Relaxed structures from a DFT study of Zn on Pt's site at the 1/2⟨110⟩ edge dislocation in Pt (Fm-3m)

They can include metastable forms and reference structures, such as a clean host or a free molecule. Learned potentials proposed many of the starting structures, and made any amorphous part.

The defect in the dipole's cell (Pt743Zn), relaxed in PBEsol with the first 500 atoms held:
744
Lattice="43.3988 0 0 0.072 27.0599 2.4003 0 0 9.6012" pbc="T T T"
Pt 17.412 1.173 0.75
Pt 43.316 1.232 0.742
Pt 14.518 1.335 0.722
Pt 2.809 1.381 0.715
Pt 5.726 1.518 0.681
Pt 11.602 1.488 0.688
Pt 8.665 1.58 0.66
Pt 23.445 7.534 0.747
Pt 37.28 7.6 0.739
Pt 20.682 7.667 0.737
Pt 40.041 7.738 0.734
Pt 17.937 7.819 0.743
Pt 42.781 7.883 0.747
Pt 34.682 0.78 0.806
Pt 37.563 0.927 0.787
Pt 40.439 1.08 0.767
Pt 26.212 7.436 0.76
Pt 28.977 7.391 0.767
Pt 31.743 7.41 0.764
Pt 34.511 7.485 0.752
Pt 2.082 8.025 0.79
Pt 15.229 7.973 0.779
Pt 12.57 8.113 0.848
Pt 4.732 8.146 0.865
Pt 9.952 8.165 0.94
Pt 7.347 8.165 0.953
Pt 4.16 3.632 1.438
Pt 13.181 3.594 1.448
Pt 7.147 3.736 1.368
Pt 10.206 3.72 1.379
Pt 38.896 3.206 1.547
Pt 18.976 3.287 1.53
Pt 16.093 3.446 1.497
Pt 41.762 3.354 1.523
Pt 1.244 3.5 1.489
Pt 27.537 2.889 1.6
Pt 30.361 2.869 1.604
Pt 33.193 2.94 1.588
Pt 24.699 2.99 1.579
Pt 21.845 3.13 1.555
Pt 36.039 3.062 1.568
Pt 33.1 9.714 1.558
Pt 35.837 9.81 1.553
Pt 38.565 9.943 1.554
Pt 19.439 10.027 1.564
Pt 41.279 10.098 1.567
Pt 16.738 10.197 1.588
Pt 0.58 10.257 1.594
Pt 3.273 10.402 1.622
Pt 14.047 10.358 1.616
Pt 5.969 10.489 1.647
Pt 11.354 10.469 1.641
Pt 38.444 16.843 1.582
Pt 41.15 17.002 1.604
Pt 0.471 17.15 1.611
Pt 14.154 17.236 1.605
Pt 3.203 17.269 1.608
Pt 5.941 17.346 1.603
Pt 11.42 17.329 1.602
Pt 8.681 17.368 1.6
Pt 8.66 10.507 1.666
Pt 8.688 5.866 1.974
Pt 5.533 5.843 2.118
Pt 2.531 5.758 2.249
Pt 11.842 5.82 2.151
Pt 20.533 5.422 2.327
Pt 37.377 5.354 2.34
Pt 40.203 5.492 2.32
Pt 17.694 5.571 2.301
Pt 43.044 5.632 2.295
Pt 14.817 5.712 2.26
Pt 4.418 26.31 2.348
Pt 28.963 5.125 2.381
Pt 31.757 5.147 2.376
Pt 26.166 5.177 2.37
Pt 34.561 5.232 2.36
Pt 23.356 5.284 2.35
Pt 37.163 12.164 2.366
Pt 39.872 12.318 2.374
Pt 42.578 12.48 2.388
Pt 1.885 12.632 2.4
Pt 15.444 12.582 2.395
Pt 4.597 12.744 2.408
Pt 12.735 12.714 2.404
Pt 7.311 12.796 2.412
Pt 10.022 12.786 2.411
Pt 39.657 19.212 2.425
Pt 42.407 19.356 2.429
Pt 1.774 19.486 2.419
Pt 4.543 19.587 2.405
Pt 7.31 19.64 2.396
Pt 10.076 19.632 2.397
Pt 12.842 19.562 2.407
Pt 36.299 25.715 2.437
Pt 39.183 25.865 2.411
Pt 42.058 26.018 2.387
Pt 15.921 26.121 2.374
Pt 1.537 26.17 2.368
Pt 13.036 26.275 2.353
Pt 1.36 1.307 3.129
Pt 15.967 1.255 3.136
Pt 13.063 1.415 3.107
Pt 4.264 1.453 3.1
Pt 10.136 1.548 3.07
Pt 7.193 1.566 3.065
Pt 35.895 7.538 3.145
Pt 22.062 7.597 3.141
Pt 19.306 7.742 3.137
Pt 38.662 7.667 3.135
Pt 41.415 7.81 3.138
Pt 33.243 0.714 3.218
Pt 36.123 0.852 3.197
Pt 39.002 1.004 3.178
Pt 18.854 1.091 3.163
Pt 41.877 1.156 3.155
Pt 27.594 7.406 3.165
Pt 30.36 7.392 3.167
Pt 33.126 7.441 3.159
Pt 24.828 7.48 3.154
Pt 16.577 7.897 3.157
Pt 0.738 7.955 3.165
Pt 13.893 8.047 3.209
Pt 3.413 8.092 3.224
Pt 38.496 14.54 3.175
Pt 41.202 14.703 3.189
Pt 0.512 14.858 3.198
Pt 14.113 14.948 3.196
Pt 3.228 14.984 3.2
Pt 11.395 15.045 3.199
Pt 5.949 15.063 3.201
Pt 8.673 15.086 3.201
Pt 40.861 21.53 3.245
Pt 0.288 21.669 3.225
Pt 3.105 21.793 3.205
Pt 14.31 21.76 3.21
Pt 5.91 21.883 3.187
Pt 8.705 21.911 3.182
Pt 11.502 21.864 3.191
Pt 6.042 8.174 3.312
Pt 11.258 8.158 3.294
Pt 38.017 21.391 3.272
Pt 8.649 8.152 3.365
Pt 5.642 3.694 3.805
Pt 8.679 3.743 3.753
Pt 11.704 3.664 3.817
Pt 20.412 3.208 3.944
Pt 40.328 3.28 3.936
Pt 17.537 3.367 3.915
Pt 43.2 3.428 3.908
Pt 14.642 3.522 3.876
Pt 2.696 3.568 3.866
Pt 28.95 2.867 4.005
Pt 31.775 2.895 3.998
Pt 34.614 2.997 3.978
Pt 23.274 3.057 3.967
Pt 37.467 3.132 3.958
Pt 34.469 9.757 3.956
Pt 37.202 9.873 3.952
Pt 39.924 10.019 3.959
Pt 18.087 10.111 3.975
Pt 42.631 10.178 3.98
Pt 1.927 10.334 4.009
Pt 15.392 10.281 4.002
Pt 12.701 10.422 4.028
Pt 4.62 10.455 4.034
Pt 39.795 16.923 3.995
Pt 42.508 17.078 4.01
Pt 1.836 17.214 4.011
Pt 4.572 17.314 4.006
Pt 12.788 17.289 4.004
Pt 7.311 17.365 4.002
Pt 10.051 17.356 4.001
Pt 39.298 23.667 4.043
Pt 42.165 23.816 4.018
Pt 15.818 23.917 4.005
Pt 1.624 23.961 3.997
Pt 4.471 24.086 3.977
Pt 12.964 24.055 3.982
Pt 7.304 24.162 3.959
Pt 10.127 24.151 3.961
Pt 7.317 10.505 4.061
Pt 10.005 10.495 4.056
Pt 7.119 5.864 4.41
Pt 10.266 5.852 4.442
Pt 4.008 5.808 4.603
Pt 13.348 5.773 4.622
Pt 21.946 5.351 4.739
Pt 38.789 5.422 4.731
Pt 19.116 5.496 4.715
Pt 16.263 5.643 4.684
Pt 41.62 5.563 4.709
Pt 1.079 5.698 4.677
Pt 11.596 26.341 4.74
Pt 5.856 26.368 4.736
Pt 8.725 26.417 4.723
Pt 27.565 5.142 4.778
Pt 30.359 5.126 4.781
Pt 24.762 5.225 4.761
Pt 33.158 5.183 4.77
Pt 35.968 5.289 4.751
Pt 35.806 12.097 4.764
Pt 38.518 12.239 4.769
Pt 41.225 12.399 4.781
Pt 16.796 12.501 4.79
Pt 0.532 12.559 4.795
Pt 3.24 12.694 4.805
Pt 14.09 12.654 4.8
Pt 5.954 12.777 4.811
Pt 8.666 12.799 4.812
Pt 11.379 12.758 4.808
Pt 38.292 19.139 4.814
Pt 41.029 19.284 4.829
Pt 0.39 19.424 4.825
Pt 3.159 19.541 4.813
Pt 14.225 19.51 4.814
Pt 5.927 19.62 4.8
Pt 8.693 19.644 4.795
Pt 11.458 19.604 4.801
Pt 37.743 25.79 4.824
Pt 40.621 25.941 4.799
Pt 17.364 26.039 4.785
Pt 0.098 26.094 4.778
Pt 2.978 26.243 4.759
Pt 14.478 26.2 4.764
Pt 43.316 1.232 5.543
Pt 14.518 1.335 5.522
Pt 2.809 1.381 5.516
Pt 5.725 1.518 5.482
Pt 11.602 1.488 5.488
Pt 8.665 1.58 5.461
Pt 23.445 7.534 5.547
Pt 37.28 7.6 5.54
Pt 20.682 7.667 5.538
Pt 40.041 7.738 5.535
Pt 17.937 7.819 5.544
Pt 42.781 7.883 5.548
Pt 34.682 0.78 5.607
Pt 37.563 0.927 5.588
Pt 40.439 1.08 5.568
Pt 17.412 1.173 5.55
Pt 26.212 7.436 5.561
Pt 28.977 7.391 5.568
Pt 31.743 7.41 5.564
Pt 34.511 7.485 5.552
Pt 2.082 8.025 5.591
Pt 15.229 7.973 5.579
Pt 12.57 8.113 5.649
Pt 37.144 14.462 5.569
Pt 39.849 14.621 5.582
Pt 42.556 14.782 5.594
Pt 1.869 14.926 5.6
Pt 15.47 14.881 5.594
Pt 4.588 15.03 5.601
Pt 12.755 15.003 5.598
Pt 7.311 15.082 5.602
Pt 10.034 15.073 5.6
Pt 42.275 21.6 5.635
Pt 1.698 21.734 5.615
Pt 4.509 21.844 5.595
Pt 12.904 21.818 5.6
Pt 7.308 21.906 5.583
Pt 10.102 21.896 5.585
Pt 4.732 8.146 5.665
Pt 9.952 8.165 5.741
Pt 39.442 21.459 5.657
Pt 7.347 8.165 5.753
Pt 4.16 3.632 6.238
Pt 13.181 3.594 6.249
Pt 7.147 3.735 6.168
Pt 10.206 3.72 6.18
Pt 38.896 3.205 6.348
Pt 18.976 3.287 6.331
Pt 16.093 3.446 6.298
Pt 41.762 3.354 6.324
Pt 1.244 3.5 6.29
Pt 27.537 2.889 6.4
Pt 30.361 2.869 6.405
Pt 33.193 2.94 6.389
Pt 24.699 2.99 6.379
Pt 21.845 3.13 6.356
Pt 36.039 3.062 6.368
Pt 33.1 9.714 6.358
Pt 35.837 9.81 6.354
Pt 38.565 9.943 6.354
Pt 19.439 10.027 6.365
Pt 41.279 10.098 6.368
Pt 16.738 10.197 6.388
Pt 0.58 10.257 6.395
Pt 3.273 10.402 6.422
Pt 14.048 10.358 6.416
Pt 5.969 10.489 6.448
Pt 11.354 10.469 6.441
Pt 38.444 16.843 6.382
Pt 41.15 17.002 6.404
Pt 0.471 17.15 6.412
Pt 14.154 17.236 6.406
Pt 3.203 17.269 6.409
Pt 5.941 17.346 6.404
Pt 11.42 17.329 6.403
Pt 8.681 17.368 6.401
Pt 40.733 23.742 6.43
Pt 0.196 23.89 6.408
Pt 3.049 24.027 6.387
Pt 14.389 23.989 6.393
Pt 5.89 24.133 6.367
Pt 11.543 24.111 6.371
Pt 8.715 24.169 6.358
Pt 8.66 10.507 6.466
Pt 37.859 23.594 6.459
Pt 8.688 5.866 6.775
Pt 5.533 5.843 6.918
Pt 2.531 5.758 7.05
Pt 11.842 5.82 6.951
Pt 20.533 5.422 7.128
Pt 37.377 5.354 7.141
Pt 40.203 5.492 7.121
Pt 17.694 5.571 7.102
Pt 43.044 5.632 7.095
Pt 14.817 5.712 7.061
Pt 4.418 26.31 7.148
Pt 7.292 26.408 7.126
Pt 10.159 26.393 7.129
Pt 28.963 5.125 7.181
Pt 31.757 5.147 7.177
Pt 26.166 5.177 7.171
Pt 34.561 5.232 7.161
Pt 23.356 5.284 7.151
Pt 37.163 12.164 7.166
Pt 39.872 12.318 7.175
Pt 42.578 12.48 7.188
Pt 1.885 12.632 7.2
Pt 15.444 12.582 7.196
Pt 4.597 12.744 7.208
Pt 12.735 12.714 7.205
Pt 7.311 12.796 7.213
Pt 10.022 12.786 7.211
Pt 39.657 19.212 7.225
Pt 42.407 19.356 7.229
Pt 1.774 19.486 7.22
Pt 4.543 19.587 7.206
Pt 7.31 19.64 7.197
Pt 10.076 19.632 7.197
Pt 12.842 19.562 7.208
Pt 36.299 25.715 7.237
Pt 39.183 25.865 7.211
Pt 42.058 26.018 7.188
Pt 15.921 26.121 7.175
Pt 1.537 26.17 7.169
Pt 13.036 26.275 7.153
Pt 1.36 1.307 7.93
Pt 15.967 1.255 7.937
Pt 13.063 1.415 7.907
Pt 4.264 1.453 7.901
Pt 10.136 1.548 7.87
Pt 7.193 1.566 7.866
Pt 35.895 7.538 7.946
Pt 22.062 7.597 7.942
Pt 19.306 7.742 7.938
Pt 38.662 7.667 7.936
Pt 41.415 7.81 7.938
Pt 33.243 0.714 8.018
Pt 36.123 0.852 7.997
Pt 39.002 1.004 7.978
Pt 18.854 1.091 7.963
Pt 41.877 1.156 7.956
Pt 27.594 7.406 7.965
Pt 30.36 7.392 7.967
Pt 33.126 7.441 7.959
Pt 24.828 7.48 7.954
Pt 16.577 7.897 7.957
Pt 0.738 7.955 7.966
Pt 13.893 8.047 8.01
Pt 3.413 8.092 8.025
Pt 38.496 14.54 7.975
Pt 41.202 14.703 7.989
Pt 0.512 14.858 7.998
Pt 14.113 14.948 7.997
Pt 3.228 14.984 8.001
Pt 11.395 15.045 7.999
Pt 5.949 15.063 8.002
Pt 8.673 15.086 8.002
Pt 40.861 21.53 8.046
Pt 0.288 21.669 8.025
Pt 3.105 21.793 8.005
Pt 14.31 21.76 8.011
Pt 5.91 21.883 7.988
Pt 8.705 21.911 7.982
Pt 11.502 21.864 7.991
Pt 6.042 8.174 8.112
Pt 11.258 8.158 8.095
Pt 38.017 21.391 8.072
Pt 8.649 8.152 8.166
Pt 5.642 3.694 8.605
Pt 8.679 3.743 8.554
Pt 11.704 3.664 8.617
Pt 20.412 3.208 8.744
Pt 40.328 3.28 8.737
Pt 17.537 3.367 8.716
Pt 43.2 3.428 8.709
Pt 14.642 3.523 8.676
Pt 2.696 3.568 8.667
Pt 28.95 2.867 8.806
Pt 31.775 2.895 8.799
Pt 34.614 2.997 8.779
Pt 23.274 3.057 8.768
Pt 37.467 3.132 8.758
Pt 34.469 9.757 8.756
Pt 37.202 9.873 8.753
Pt 39.924 10.019 8.759
Pt 18.087 10.111 8.775
Pt 42.631 10.178 8.78
Pt 1.927 10.334 8.809
Pt 15.392 10.281 8.803
Pt 12.701 10.422 8.828
Pt 4.62 10.455 8.834
Pt 39.795 16.923 8.795
Pt 42.508 17.078 8.81
Pt 1.836 17.214 8.811
Pt 4.572 17.314 8.806
Pt 12.788 17.289 8.805
Pt 7.311 17.365 8.802
Pt 10.051 17.356 8.802
Pt 39.298 23.667 8.844
Pt 42.165 23.816 8.819
Pt 15.818 23.917 8.805
Pt 1.624 23.961 8.798
Pt 4.471 24.086 8.777
Pt 12.964 24.055 8.782
Pt 7.304 24.162 8.76
Pt 10.127 24.151 8.762
Pt 7.317 10.505 8.862
Pt 10.005 10.495 8.857
Pt 7.119 5.864 9.211
Pt 10.266 5.852 9.242
Pt 4.008 5.808 9.403
Pt 13.348 5.773 9.423
Pt 21.946 5.351 9.539
Pt 38.789 5.422 9.531
Pt 19.116 5.496 9.516
Pt 16.263 5.643 9.485
Pt 41.62 5.563 9.51
Pt 1.079 5.698 9.477
Pt 11.596 26.341 9.541
Pt 5.856 26.368 9.536
Pt 8.725 26.417 9.523
Pt 27.565 5.142 9.578
Pt 30.359 5.126 9.581
Pt 24.762 5.225 9.562
Pt 33.158 5.183 9.57
Pt 35.968 5.289 9.551
Pt 35.806 12.097 9.564
Pt 38.518 12.239 9.57
Pt 41.225 12.399 9.581
Pt 16.796 12.501 9.59
Pt 0.532 12.559 9.595
Pt 3.24 12.694 9.605
Pt 14.09 12.654 9.601
Pt 5.954 12.777 9.611
Pt 8.666 12.799 9.613
Pt 11.379 12.758 9.609
Pt 38.292 19.139 9.614
Pt 41.029 19.284 9.63
Pt 0.39 19.424 9.626
Pt 3.159 19.541 9.613
Pt 14.225 19.51 9.614
Pt 5.927 19.62 9.6
Pt 8.693 19.644 9.596
Pt 11.458 19.604 9.602
Pt 37.743 25.79 9.624
Pt 40.621 25.941 9.599
Pt 17.364 26.039 9.586
Pt 0.098 26.094 9.578
Pt 2.978 26.243 9.559
Pt 14.478 26.2 9.565
Pt 37.144 14.462 10.369
Pt 39.849 14.621 10.383
Pt 42.556 14.782 10.395
Pt 1.869 14.926 10.4
Pt 15.47 14.881 10.395
Pt 4.588 15.03 10.401
Pt 12.755 15.003 10.398
Pt 7.311 15.082 10.402
Pt 10.034 15.073 10.401
Pt 42.275 21.6 10.436
Pt 1.698 21.734 10.415
Pt 4.509 21.844 10.396
Pt 12.904 21.818 10.4
Pt 7.308 21.906 10.383
Pt 10.102 21.896 10.385
Pt 39.443 21.459 10.458
Pt 40.733 23.742 11.23
Pt 0.196 23.89 11.208
Pt 3.049 24.027 11.188
Pt 14.389 23.989 11.194
Pt 5.89 24.133 11.167
Pt 11.543 24.111 11.171
Pt 8.715 24.169 11.158
Pt 37.859 23.594 11.26
Pt 7.292 26.408 11.927
Pt 10.159 26.393 11.93
Pt 28.935 0.621 0.838
Pt 26.066 0.699 0.82
Pt 31.807 0.663 0.828
Pt 23.189 0.841 0.793
Pt 20.3 1.007 0.774
Pt 30.34 16.534 1.499
Pt 24.983 16.649 1.536
Pt 27.655 16.578 1.502
Pt 33.045 16.574 1.524
Pt 27.62 9.685 1.562
Pt 30.36 9.668 1.562
Pt 24.885 9.757 1.559
Pt 22.156 9.872 1.557
Pt 35.745 16.689 1.551
Pt 22.291 16.776 1.565
Pt 19.59 16.94 1.59
Pt 16.878 17.101 1.604
Zn 26.394 18.885 2.238
Pt 28.948 18.9 2.174
Pt 31.607 18.858 2.244
Pt 34.246 18.935 2.333
Pt 26.278 12.009 2.364
Pt 28.999 11.956 2.361
Pt 31.722 11.969 2.36
Pt 34.445 12.043 2.362
Pt 23.562 12.101 2.367
Pt 20.851 12.245 2.37
Pt 18.147 12.416 2.383
Pt 23.843 19.009 2.359
Pt 36.926 19.067 2.396
Pt 21.101 19.153 2.41
Pt 18.364 19.308 2.426
Pt 15.61 19.449 2.42
Pt 24.612 25.616 2.449
Pt 21.702 25.788 2.422
Pt 18.809 25.956 2.397
Pt 27.526 25.489 2.491
Pt 30.473 25.475 2.499
Pt 33.396 25.572 2.465
Pt 30.359 14.244 3.146
Pt 27.649 14.274 3.148
Pt 27.501 0.644 3.232
Pt 30.37 0.626 3.237
Pt 24.627 0.765 3.206
Pt 21.746 0.921 3.183
Pt 24.94 14.346 3.157
Pt 33.075 14.287 3.152
Pt 35.788 14.392 3.162
Pt 22.231 14.467 3.165
Pt 19.528 14.634 3.179
Pt 16.824 14.804 3.191
Pt 17.133 21.628 3.235
Pt 22.862 21.325 3.293
Pt 35.127 21.266 3.317
Pt 19.973 21.476 3.26
Pt 25.898 21.168 3.432
Pt 32.127 21.186 3.441
Pt 29.002 21.175 3.593
Pt 29.009 16.546 3.888
Pt 31.701 16.546 3.909
Pt 26.321 16.602 3.904
Pt 34.398 16.626 3.937
Pt 23.625 16.688 3.943
Pt 26.12 2.929 3.99
Pt 26.252 9.714 3.959
Pt 28.99 9.67 3.962
Pt 31.73 9.686 3.96
Pt 23.519 9.809 3.956
Pt 20.795 9.947 3.958
Pt 37.093 16.765 3.967
Pt 20.933 16.853 3.976
Pt 18.233 17.023 3.999
Pt 15.517 17.173 4.006
Pt 18.69 23.761 4.031
Pt 24.488 23.43 4.096
Pt 33.502 23.393 4.129
Pt 36.416 23.521 4.078
Pt 21.576 23.594 4.058
Pt 27.464 23.315 4.183
Pt 30.525 23.305 4.2
Pt 27.682 18.892 4.564
Pt 30.298 18.872 4.588
Pt 25.088 18.908 4.717
Pt 32.926 18.884 4.689
Pt 24.918 12.04 4.764
Pt 27.638 11.97 4.761
Pt 30.361 11.955 4.76
Pt 33.085 12.001 4.761
Pt 22.204 12.165 4.767
Pt 19.498 12.33 4.776
Pt 35.585 18.997 4.769
Pt 22.444 19.07 4.779
Pt 19.733 19.23 4.821
Pt 16.987 19.382 4.826
Pt 23.152 25.7 4.833
Pt 20.254 25.872 4.809
Pt 26.058 25.545 4.869
Pt 28.997 25.46 4.899
Pt 31.94 25.514 4.886
Pt 34.853 25.642 4.851
Pt 29.004 14.241 5.546
Pt 31.717 14.257 5.549
Pt 28.932 0.618 5.638
Pt 26.064 0.698 5.621
Pt 31.804 0.661 5.629
Pt 23.187 0.843 5.596
Pt 20.301 1.007 5.574
Pt 26.294 14.277 5.557
Pt 34.433 14.333 5.557
Pt 23.583 14.386 5.562
Pt 20.879 14.548 5.573
Pt 18.177 14.721 5.586
Pt 18.552 21.553 5.648
Pt 15.721 21.697 5.624
Pt 24.32 21.251 5.725
Pt 36.581 21.323 5.691
Pt 21.405 21.398 5.675
Pt 33.647 21.217 5.766
Pt 27.417 21.179 5.933
Pt 30.551 21.165 5.952
Pt 27.664 16.547 6.289
Pt 30.354 16.531 6.296
Pt 24.969 16.613 6.328
Pt 33.051 16.575 6.325
Pt 27.621 9.681 6.361
Pt 30.36 9.669 6.361
Pt 24.884 9.751 6.358
Pt 22.155 9.872 6.356
Pt 35.746 16.689 6.352
Pt 22.28 16.765 6.363
Pt 19.587 16.939 6.391
Pt 16.879 17.102 6.406
Pt 20.134 23.679 6.445
Pt 17.254 23.841 6.418
Pt 25.953 23.363 6.537
Pt 23.029 23.512 6.478
Pt 34.964 23.454 6.502
Pt 28.986 23.297 6.602
Pt 32.019 23.337 6.564
Pt 29.024 18.877 6.974
Pt 31.628 18.854 7.045
Pt 26.408 18.873 7.053
Pt 34.257 18.933 7.133
Pt 28.999 11.948 7.161
Pt 26.277 11.99 7.167
Pt 31.723 11.969 7.159
Pt 34.446 12.043 7.162
Pt 23.561 12.093 7.168
Pt 20.85 12.245 7.171
Pt 18.147 12.416 7.183
Pt 23.765 18.989 7.159
Pt 36.934 19.065 7.196
Pt 21.091 19.152 7.214
Pt 18.366 19.309 7.229
Pt 15.609 19.449 7.222
Pt 21.702 25.788 7.223
Pt 18.811 25.956 7.197
Pt 27.517 25.485 7.287
Pt 30.465 25.47 7.296
Pt 24.601 25.622 7.253
Pt 33.397 25.573 7.268
Pt 30.361 14.235 7.947
Pt 27.502 0.646 8.032
Pt 30.367 0.625 8.036
Pt 24.629 0.766 8.008
Pt 21.743 0.925 7.986
Pt 27.649 14.25 7.951
Pt 24.937 14.327 7.961
Pt 33.075 14.286 7.953
Pt 35.788 14.392 7.963
Pt 22.23 14.463 7.968
Pt 19.528 14.636 7.98
Pt 16.824 14.805 7.992
Pt 17.135 21.627 8.035
Pt 22.854 21.33 8.103
Pt 35.128 21.265 8.118
Pt 19.977 21.479 8.065
Pt 25.822 21.204 8.208
Pt 32.118 21.185 8.252
Pt 28.97 21.162 8.371
Pt 29.006 16.525 8.691
Pt 31.698 16.541 8.714
Pt 26.317 16.574 8.713
Pt 34.397 16.625 8.739
Pt 26.12 2.93 8.791
Pt 26.252 9.712 8.762
Pt 28.99 9.664 8.762
Pt 31.73 9.685 8.76
Pt 23.52 9.806 8.757
Pt 20.795 9.947 8.759
Pt 23.627 16.686 8.754
Pt 37.093 16.764 8.768
Pt 20.939 16.856 8.781
Pt 18.237 17.024 8.801
Pt 15.518 17.173 8.807
Pt 18.691 23.762 8.831
Pt 24.491 23.441 8.913
Pt 33.498 23.394 8.93
Pt 36.415 23.521 8.879
Pt 21.58 23.599 8.863
Pt 27.451 23.308 8.975
Pt 30.504 23.299 8.99
Pt 27.707 18.87 9.395
Pt 30.312 18.86 9.409
Pt 25.116 18.923 9.53
Pt 32.933 18.88 9.493
Pt 30.362 11.946 9.56
Pt 24.92 12.043 9.569
Pt 27.638 11.966 9.565
Pt 33.086 11.998 9.562
Pt 22.203 12.16 9.567
Pt 19.498 12.33 9.577
Pt 35.587 18.996 9.571
Pt 22.459 19.079 9.603
Pt 19.74 19.233 9.627
Pt 16.989 19.381 9.626
Pt 23.152 25.707 9.639
Pt 20.255 25.874 9.611
Pt 26.065 25.544 9.675
Pt 28.99 25.456 9.698
Pt 31.931 25.51 9.682
Pt 34.851 25.642 9.652
Pt 29.007 14.231 10.345
Pt 31.717 14.253 10.35
Pt 26.296 14.303 10.356
Pt 34.432 14.332 10.357
Pt 23.58 14.385 10.362
Pt 20.879 14.55 10.374
Pt 18.177 14.722 10.386
Pt 18.55 21.553 10.448
Pt 15.72 21.696 10.423
Pt 24.356 21.271 10.549
Pt 36.583 21.324 10.49
Pt 21.411 21.405 10.482
Pt 33.649 21.218 10.562
Pt 27.475 21.162 10.738
Pt 30.54 21.168 10.741
Pt 20.129 23.68 11.245
Pt 17.251 23.841 11.218
Pt 23.033 23.516 11.281
Pt 34.963 23.454 11.301
Pt 25.988 23.345 11.351
Pt 28.996 23.304 11.416
Pt 32.016 23.336 11.358
